DFT results

- low-density a-InGaZnO4 model with ρ = 4.75 g·cm⁻³, O atom (neighbours Ga at 1.83 Å (which has 3 O), In at 2.13 Å (5 O), In at 2.15 Å (6 O); 2.91 Å from the defect) at an O vacancy (charge +1; the missing O was bonded to 2 Ga and 1 Zn; nearest metals Ga at 1.7 Å, Ga at 1.9 Å, Zn at 2.3 Å, Ga at 3.6 Å and In at 3.8 Å): LAK on r2SCAN geometries (remark: not checked against measurements; a learned potential made the glass; this form is never the stable one in HSE06) isotropic ¹⁷O hyperfine constant a_iso -37.9 MHz, ¹⁷O HFC tensor principal value of least magnitude -26.0 MHz, ¹⁷O hyperfine coupling A_yy (intermediate-magnitude principal value) -26.2 MHz, largest-magnitude principal value of the ¹⁷O hyperfine tensor -61.6 MHz
- amorphous phase of In-Ga-Zn-O with 1:1:4 cation stoichiometry, O atom (neighbours Ga at 1.81 Å (which has 3 O), Zn at 2.02 Å (5 O), In at 2.14 Å (5 O); 2.98 Å from the defect) at an O vacancy (charge +1; the missing O was bonded to 2 Ga and 1 Zn; nearest metals Ga at 1.6 Å, Zn at 1.8 Å, Ga at 2.0 Å, Ga at 3.3 Å and Ga at 3.4 Å): LAK on r2SCAN geometries (remark: not checked against measurements; a learned potential made the glass; it may ionize in a larger cell; this form is never the stable one in HSE06) isotropic ¹⁷O hyperfine constant a_iso -36.2 MHz, ¹⁷O HFC tensor principal value of least magnitude -24.6 MHz, ¹⁷O hyperfine coupling A_yy (intermediate-magnitude principal value) -24.8 MHz, largest-magnitude principal value of the ¹⁷O hyperfine tensor -59.3 MHz
- amorphous In-Ga-Zn oxide (In:Ga:Zn = 1:1:2), O atom (neighbours Ga at 1.81 Å (which has 4 O), Zn at 1.95 Å (4 O), In at 2.06 Å (4 O); 2.77 Å from the defect) at an O vacancy holding one H (charge 0; as H on metal; the missing O was bonded to 2 Ga and 1 Zn; nearest metals In at 1.9 Å, Zn at 2.2 Å, Ga at 2.7 Å, In at 3.0 Å and Ga at 3.1 Å): DFT-r2SCAN (remark: not checked against measurements; a learned potential made the glass; it may ionize in a larger cell; this form is never the stable one in HSE06) isotropic ¹⁷O hyperfine constant a_iso -68.1 MHz, ¹⁷O HFC tensor principal value of least magnitude -54.3 MHz, ¹⁷O hyperfine coupling A_yy (intermediate-magnitude principal value) -54.5 MHz, largest-magnitude principal value of the ¹⁷O hyperfine tensor -95.5 MHz
- amorphous phase of In-Ga-Zn-O with 1:3:2 cation stoichiometry, O atom (neighbours Ga at 1.85 Å (which has 4 O), Ga at 1.88 Å (5 O), In at 2.18 Å (5 O); 2.32 Å from the defect) at interstitial H (charge 0; as H on metal; nearest metals In at 2.2 Å, Ga at 2.7 Å, Ga at 2.9 Å, Zn at 3.0 Å and Zn at 3.0 Å): HSE06 on r2SCAN geometries (remark: a learned potential made the glass; this form is never the stable one in HSE06) isotropic ¹⁷O hyperfine constant a_iso -24.9 MHz, ¹⁷O HFC tensor principal value of least magnitude -12.4 MHz, ¹⁷O hyperfine coupling A_yy (intermediate-magnitude principal value) -12.9 MHz, largest-magnitude principal value of the ¹⁷O hyperfine tensor -49.4 MHz
- amorphous gallium-zinc oxide (5:1 Ga:Zn), O atom (neighbours Ga at 1.87 Å (which has 4 O), Ga at 1.90 Å (3 O), Zn at 2.05 Å (4 O), Zn at 2.23 Å (5 O); 3.41 Å from the defect) at an O vacancy (charge +1; the missing O was bonded to 3 Ga; nearest metals Ga at 2.0 Å, Ga at 2.4 Å, Ga at 2.5 Å, Ga at 3.1 Å and Zn at 3.5 Å): LAK on r2SCAN geometries (remark: not checked against measurements; a learned potential made the glass; this form is never the stable one in HSE06) isotropic ¹⁷O hyperfine constant a_iso -86.0 MHz, ¹⁷O HFC tensor principal value of least magnitude -76.0 MHz, ¹⁷O hyperfine coupling A_yy (intermediate-magnitude principal value) -76.0 MHz, largest-magnitude principal value of the ¹⁷O hyperfine tensor -106 MHz
- amorphous Ga-Zn oxide (Ga:Zn = 2:1), O atom (neighbours Ga at 1.80 Å (which has 4 O), Ga at 1.89 Å (3 O), Zn at 1.95 Å (4 O); 2.62 Å from the defect) at an O vacancy (charge +1; the missing O was bonded to 3 Ga; nearest metals Ga at 1.7 Å, Ga at 2.4 Å, Zn at 3.3 Å, Zn at 3.4 Å and Ga at 3.5 Å): DFT-r2SCAN (remark: not checked against measurements; a learned potential made the glass; this form is never the stable one in HSE06) isotropic ¹⁷O hyperfine constant a_iso -62.6 MHz, ¹⁷O HFC tensor principal value of least magnitude -48.6 MHz, ¹⁷O hyperfine coupling A_yy (intermediate-magnitude principal value) -49.2 MHz, largest-magnitude principal value of the ¹⁷O hyperfine tensor -89.9 MHz
- amorphous In-Ga oxide (In:Ga = 3:1), O atom (neighbours Ga at 1.84 Å (which has 3 O), Ga at 1.92 Å (4 O), In at 2.26 Å (6 O); 2.2 Å from the defect) at an O vacancy (charge +1; the missing O was bonded to 1 In and 2 Ga; nearest metals Ga at 1.7 Å, In at 2.1 Å, Ga at 2.1 Å, Ga at 3.2 Å and In at 3.2 Å): LAK on r2SCAN geometries (remark: not checked against measurements; a learned potential made the glass; this form is never the stable one in HSE06) isotropic ¹⁷O hyperfine constant a_iso -52.7 MHz, ¹⁷O HFC tensor principal value of least magnitude -39.9 MHz, ¹⁷O hyperfine coupling A_yy (intermediate-magnitude principal value) -40.5 MHz, largest-magnitude principal value of the ¹⁷O hyperfine tensor -77.7 MHz
- amorphous phase of In-Ga-Zn-O with 2:3:1 cation stoichiometry, O atom (neighbours Ga at 1.87 Å (which has 3 O), Ga at 1.89 Å (4 O), Ga at 1.91 Å (4 O); 3.02 Å from the defect) at an O vacancy (charge +1; the missing O was bonded to 1 In and 2 Ga; nearest metals Ga at 1.7 Å, In at 2.1 Å, Ga at 2.6 Å, Ga at 2.6 Å and Ga at 3.4 Å): LAK on r2SCAN geometries (remark: not checked against measurements; a learned potential made the glass; this form is never the stable one in HSE06) isotropic ¹⁷O hyperfine constant a_iso -60.8 MHz, ¹⁷O HFC tensor principal value of least magnitude -54.0 MHz, ¹⁷O hyperfine coupling A_yy (intermediate-magnitude principal value) -54.2 MHz, largest-magnitude principal value of the ¹⁷O hyperfine tensor -74.2 MHz
- amorphous In-Zn oxide (In:Zn = 1:3), O atom (neighbours Zn at 1.97 Å (which has 4 O), Zn at 2.07 Å (5 O), In at 2.17 Å (6 O), In at 2.24 Å (6 O); H at 2.12 Å; 2.12 Å from the defect) at interstitial H (charge 0; as H on metal; nearest metals Zn at 1.7 Å, Zn at 2.1 Å, Zn at 2.8 Å, Zn at 3.0 Å and Zn at 3.1 Å): DFT-r2SCAN (remark: a learned potential made the glass; the structure isn't a minimum in HSE06; this form is never the stable one in HSE06) isotropic ¹⁷O hyperfine constant a_iso -57.0 MHz, ¹⁷O HFC tensor principal value of least magnitude -37.0 MHz, ¹⁷O hyperfine coupling A_yy (intermediate-magnitude principal value) -38.0 MHz, largest-magnitude principal value of the ¹⁷O hyperfine tensor -96.0 MHz
- amorphous indium-gallium oxide (2:1 In:Ga), O atom (neighbours In at 2.06 Å (which has 3 O), In at 2.14 Å (6 O), In at 2.18 Å (6 O); 3.71 Å from the defect) at an O vacancy (charge +1; the missing O was bonded to 4 In; nearest metals In at 2.1 Å, In at 2.2 Å, In at 2.3 Å, In at 2.7 Å and Ga at 3.6 Å): DFT-r2SCAN (remark: not checked against measurements; a learned potential made the glass; this form is never the stable one in HSE06) isotropic ¹⁷O hyperfine constant a_iso -25.5 MHz, ¹⁷O HFC tensor principal value of least magnitude -14.8 MHz, ¹⁷O hyperfine coupling A_yy (intermediate-magnitude principal value) -14.9 MHz, largest-magnitude principal value of the ¹⁷O hyperfine tensor -46.8 MHz
- amorphous phase of In-Ga-Zn-O with 2:1:1 cation stoichiometry, O atom (neighbours Zn at 1.97 Å (which has 4 O), In at 2.26 Å (5 O), In at 2.26 Å (4 O), In at 2.27 Å (6 O); 3.41 Å from the defect) at an O vacancy (charge +1; the missing O was bonded to 2 In and 1 Ga; nearest metals In at 1.9 Å, Ga at 2.2 Å, In at 2.2 Å, Zn at 3.8 Å and In at 3.9 Å): LAK on r2SCAN geometries (remark: not checked against measurements; a learned potential made the glass; this form is never the stable one in HSE06) isotropic ¹⁷O hyperfine constant a_iso -28.1 MHz, ¹⁷O HFC tensor principal value of least magnitude -18.5 MHz, ¹⁷O hyperfine coupling A_yy (intermediate-magnitude principal value) -18.8 MHz, largest-magnitude principal value of the ¹⁷O hyperfine tensor -47.0 MHz
- amorphous In-Zn oxide (In:Zn = 1:1), O atom (neighbours Zn at 1.92 Å (which has 4 O), In at 2.20 Å (6 O), In at 2.24 Å (6 O), In at 2.24 Å (6 O); 2.43 Å from the defect) at interstitial H (charge 0; as H on metal; nearest metals Zn at 1.8 Å, Zn at 1.8 Å, In at 3.6 Å, In at 3.6 Å and Zn at 3.6 Å): DFT-r2SCAN (remark: a learned potential made the glass; this form is never the stable one in HSE06) isotropic ¹⁷O hyperfine constant a_iso -42.5 MHz, ¹⁷O HFC tensor principal value of least magnitude -25.0 MHz, ¹⁷O hyperfine coupling A_yy (intermediate-magnitude principal value) -25.2 MHz, largest-magnitude principal value of the ¹⁷O hyperfine tensor -77.4 MHz
- amorphous indium-zinc oxide (5:1 In:Zn), O atom (neighbours In at 2.10 Å (which has 5 O), In at 2.25 Å (4 O), In at 2.41 Å (6 O), In at 2.42 Å (6 O); 2.83 Å from the defect) at an O vacancy (charge +1; the missing O was bonded to 3 In; nearest metals In at 2.1 Å, In at 2.5 Å, In at 2.6 Å, In at 3.1 Å and In at 3.3 Å): HSE06 on r2SCAN geometries (remark: not checked against measurements; a learned potential made the glass; it may ionize in a larger cell; this form is never the stable one in HSE06) isotropic ¹⁷O hyperfine constant a_iso -84.0 MHz, ¹⁷O HFC tensor principal value of least magnitude -68.0 MHz, ¹⁷O hyperfine coupling A_yy (intermediate-magnitude principal value) -69.0 MHz, largest-magnitude principal value of the ¹⁷O hyperfine tensor -116 MHz
- amorphous In-Ga-Zn oxide (In:Ga:Zn = 3:1:1), O atom (neighbours Ga at 1.84 Å (which has 3 O), In at 2.13 Å (5 O), In at 2.41 Å (6 O); 3.22 Å from the defect) at an O vacancy (charge +1; the missing O was bonded to 2 In, 1 Ga and 1 Zn; nearest metals Ga at 1.9 Å, In at 2.4 Å, In at 2.5 Å, Zn at 2.5 Å and In at 3.6 Å): DFT-r2SCAN (remark: not checked against measurements; a learned potential made the glass; it may ionize in a larger cell; this form is never the stable one in HSE06) isotropic ¹⁷O hyperfine constant a_iso -60.4 MHz, ¹⁷O HFC tensor principal value of least magnitude -55.5 MHz, ¹⁷O hyperfine coupling A_yy (intermediate-magnitude principal value) -55.7 MHz, largest-magnitude principal value of the ¹⁷O hyperfine tensor -69.9 MHz
- amorphous Ga-Zn oxide (Ga:Zn = 1:1), O atom (neighbours Ga at 1.90 Å (which has 3 O), Zn at 1.99 Å (4 O), Zn at 2.04 Å (4 O), Zn at 2.13 Å (4 O); 3.44 Å from the defect) at an O vacancy (charge +1; the missing O was bonded to 1 Ga and 3 Zn; nearest metals Ga at 1.9 Å, Zn at 2.5 Å, Zn at 2.6 Å, Zn at 2.7 Å and Ga at 3.6 Å): DFT-r2SCAN (remark: not checked against measurements; a learned potential made the glass; this form is never the stable one in HSE06) isotropic ¹⁷O hyperfine constant a_iso -77.0 MHz, ¹⁷O HFC tensor principal value of least magnitude -64.0 MHz, ¹⁷O hyperfine coupling A_yy (intermediate-magnitude principal value) -64.0 MHz, largest-magnitude principal value of the ¹⁷O hyperfine tensor -102 MHz
- amorphous phase of In-Ga-Zn-O with 1:3:6 cation stoichiometry, O atom (neighbours Ga at 1.81 Å (which has 4 O), Ga at 1.85 Å (3 O), Zn at 2.00 Å (4 O); 2.78 Å from the defect) at an O vacancy (charge +1; the missing O was bonded to 1 In, 2 Ga and 1 Zn; nearest metals Ga at 1.7 Å, Zn at 2.2 Å, In at 2.6 Å, Ga at 2.8 Å and Ga at 3.1 Å): LAK on r2SCAN geometries (remark: not checked against measurements; a learned potential made the glass; this form is never the stable one in HSE06) isotropic ¹⁷O hyperfine constant a_iso -35.8 MHz, ¹⁷O HFC tensor principal value of least magnitude -26.6 MHz, ¹⁷O hyperfine coupling A_yy (intermediate-magnitude principal value) -26.9 MHz, largest-magnitude principal value of the ¹⁷O hyperfine tensor -54.0 MHz
- amorphous phase of In-Ga-Zn-O with 4:2:3 cation stoichiometry, O atom (neighbours Ga at 1.92 Å (which has 5 O), Zn at 2.01 Å (4 O), In at 2.15 Å (6 O); 2.89 Å from the defect) at an O vacancy (charge +1; the missing O was bonded to 1 In, 1 Ga and 1 Zn; nearest metals In at 1.5 Å, Zn at 2.1 Å, Zn at 2.8 Å, Ga at 3.2 Å and Ga at 3.4 Å): HSE06 on r2SCAN geometries (remark: not checked against measurements; a learned potential made the glass; this form is never the stable one in HSE06) isotropic ¹⁷O hyperfine constant a_iso -54.6 MHz, ¹⁷O HFC tensor principal value of least magnitude -44.4 MHz, ¹⁷O hyperfine coupling A_yy (intermediate-magnitude principal value) -44.6 MHz, largest-magnitude principal value of the ¹⁷O hyperfine tensor -74.7 MHz
- amorphous indium-gallium oxide (1:2 In:Ga), O atom (neighbours Ga at 1.84 Å (which has 4 O), Ga at 1.85 Å (4 O), In at 2.20 Å (4 O); 3.03 Å from the defect) at an O vacancy (charge +1; the missing O was bonded to 1 In and 2 Ga; nearest metals Ga at 1.7 Å, In at 2.1 Å, Ga at 2.5 Å, In at 3.1 Å and Ga at 3.6 Å): DFT-r2SCAN (remark: not checked against measurements; a learned potential made the glass; this form is never the stable one in HSE06) isotropic ¹⁷O hyperfine constant a_iso -79.0 MHz, ¹⁷O HFC tensor principal value of least magnitude -65.0 MHz, ¹⁷O hyperfine coupling A_yy (intermediate-magnitude principal value) -66.0 MHz, largest-magnitude principal value of the ¹⁷O hyperfine tensor -105 MHz
- amorphous indium-gallium oxide (1:5 In:Ga), O atom (neighbours Ga at 1.85 Å (which has 4 O), Ga at 1.85 Å (4 O), In at 2.13 Å (4 O); 2.86 Å from the defect) at an O vacancy (charge +1; the missing O was bonded to 1 In and 2 Ga; nearest metals Ga at 1.8 Å, In at 2.0 Å, Ga at 2.5 Å, Ga at 3.4 Å and Ga at 3.5 Å): LAK on r2SCAN geometries (remark: not checked against measurements; a learned potential made the glass) isotropic ¹⁷O hyperfine constant a_iso -85.0 MHz, ¹⁷O HFC tensor principal value of least magnitude -74.0 MHz, ¹⁷O hyperfine coupling A_yy (intermediate-magnitude principal value) -75.0 MHz, largest-magnitude principal value of the ¹⁷O hyperfine tensor -107 MHz
- amorphous phase of In-Ga-Zn-O with 5:1:6 cation stoichiometry, O atom (neighbours Zn at 1.96 Å (which has 4 O), In at 2.10 Å (4 O), In at 2.16 Å (6 O), Ga at 2.19 Å (5 O); 3.34 Å from the defect) at an O vacancy (charge +1; the missing O was bonded to 1 In and 3 Zn; nearest metals Zn at 1.8 Å, In at 2.0 Å, Zn at 2.5 Å, Zn at 2.8 Å and Zn at 3.7 Å): HSE06 on r2SCAN geometries (remark: not checked against measurements; a learned potential made the glass; it may ionize in a larger cell; this form is never the stable one in HSE06) isotropic ¹⁷O hyperfine constant a_iso -60.0 MHz, ¹⁷O HFC tensor principal value of least magnitude -39.0 MHz, ¹⁷O hyperfine coupling A_yy (intermediate-magnitude principal value) -40.0 MHz, largest-magnitude principal value of the ¹⁷O hyperfine tensor -101 MHz
- amorphous indium-gallium oxide (1:1 In:Ga), O atom (neighbours Ga at 1.85 Å (which has 4 O), Ga at 1.89 Å (4 O), In at 2.06 Å (4 O); 2.78 Å from the defect) at an O vacancy (charge +1; the missing O was bonded to 2 In and 1 Ga; nearest metals Ga at 2.0 Å, In at 2.1 Å, In at 2.2 Å, Ga at 3.7 Å and In at 3.7 Å): LAK on r2SCAN geometries (remark: not checked against measurements; a learned potential made the glass; this form is never the stable one in HSE06) isotropic ¹⁷O hyperfine constant a_iso -57.6 MHz, ¹⁷O HFC tensor principal value of least magnitude -49.9 MHz, ¹⁷O hyperfine coupling A_yy (intermediate-magnitude principal value) -50.1 MHz, largest-magnitude principal value of the ¹⁷O hyperfine tensor -72.9 MHz
- amorphous phase of In-Ga-Zn-O with 2:1:2 cation stoichiometry, O atom (neighbours Zn at 2.01 Å (which has 4 O), In at 2.13 Å (4 O), In at 2.17 Å (5 O), Zn at 2.24 Å (5 O); 3.65 Å from the defect) at an O vacancy (charge +1; the missing O was bonded to 3 In; nearest metals In at 2.1 Å, In at 2.2 Å, In at 2.6 Å, In at 3.3 Å and Zn at 3.5 Å): LAK on r2SCAN geometries (remark: not checked against measurements; a learned potential made the glass; this form is never the stable one in HSE06) isotropic ¹⁷O hyperfine constant a_iso -32.3 MHz, ¹⁷O HFC tensor principal value of least magnitude -22.6 MHz, ¹⁷O hyperfine coupling A_yy (intermediate-magnitude principal value) -22.7 MHz, largest-magnitude principal value of the ¹⁷O hyperfine tensor -51.6 MHz
- amorphous phase of In-Ga-Zn-O with 1:2:1 cation stoichiometry, O atom (neighbours Ga at 1.86 Å (which has 3 O), Zn at 1.93 Å (4 O), In at 2.06 Å (5 O); 3.09 Å from the defect) at an O vacancy (charge +1; the missing O was bonded to 2 Ga and 1 Zn; nearest metals Zn at 1.8 Å, Ga at 1.9 Å, Ga at 2.3 Å, Ga at 2.9 Å and Ga at 3.6 Å): HSE06 on r2SCAN geometries (remark: not checked against measurements; a learned potential made the glass; this form is never the stable one in HSE06) isotropic ¹⁷O hyperfine constant a_iso -53.2 MHz, ¹⁷O HFC tensor principal value of least magnitude -42.7 MHz, ¹⁷O hyperfine coupling A_yy (intermediate-magnitude principal value) -43.4 MHz, largest-magnitude principal value of the ¹⁷O hyperfine tensor -73.4 MHz
- amorphous phase of In-Ga-Zn-O with 1:4:1 cation stoichiometry, O atom (neighbours Ga at 1.86 Å (which has 4 O), In at 2.12 Å (3 O), In at 2.17 Å (6 O); 3.28 Å from the defect) at an O vacancy (charge +1; the missing O was bonded to 1 In and 2 Ga; nearest metals In at 1.6 Å, Ga at 2.6 Å, Ga at 3.1 Å, Zn at 3.3 Å and Ga at 3.4 Å): DFT-r2SCAN (remark: not checked against measurements; a learned potential made the glass; this form is never the stable one in HSE06) isotropic ¹⁷O hyperfine constant a_iso -58.5 MHz, ¹⁷O HFC tensor principal value of least magnitude -49.0 MHz, ¹⁷O hyperfine coupling A_yy (intermediate-magnitude principal value) -49.1 MHz, largest-magnitude principal value of the ¹⁷O hyperfine tensor -77.5 MHz
- Ga2O3 (amorphous), O atom (neighbours Ga at 1.86 Å (which has 4 O), Ga at 1.89 Å (4 O), Ga at 1.93 Å (4 O); 1.45 Å from the defect) at an O vacancy (charge +1; the missing O was bonded to 3 Ga; nearest metals Ga at 1.7 Å, Ga at 1.8 Å, Ga at 2.1 Å, Ga at 3.1 Å and Ga at 3.1 Å): LAK on r2SCAN geometries (remark: not checked against measurements; a learned potential made the glass; this form is never the stable one in HSE06) isotropic ¹⁷O hyperfine constant a_iso -153 MHz, ¹⁷O HFC tensor principal value of least magnitude -140 MHz, ¹⁷O hyperfine coupling A_yy (intermediate-magnitude principal value) -140 MHz, largest-magnitude principal value of the ¹⁷O hyperfine tensor -178 MHz
- amorphous phase of In-Ga-Zn-O with 3:1:2 cation stoichiometry, O atom (neighbours Zn at 1.96 Å (which has 4 O), In at 2.04 Å (5 O), In at 2.10 Å (6 O); 2.44 Å from the defect) at interstitial H (charge 0; as H on metal; nearest metals Zn at 1.7 Å, In at 2.6 Å, In at 2.7 Å, Zn at 3.0 Å and Ga at 3.0 Å): HSE06 on r2SCAN geometries (remark: a learned potential made the glass; the structure isn't a minimum in HSE06; this form is never the stable one in HSE06) isotropic ¹⁷O hyperfine constant a_iso -53.0 MHz, ¹⁷O HFC tensor principal value of least magnitude -38.0 MHz, ¹⁷O hyperfine coupling A_yy (intermediate-magnitude principal value) -38.3 MHz, largest-magnitude principal value of the ¹⁷O hyperfine tensor -82.7 MHz